Simulation summary

YRbS2 (R-3m) by PBE -> calculated direct band gap 2.930 eV
antifluorite sodium telluride, -0.8% uniaxial strain along [110] by WC -> calculated direct band gap 2.016 eV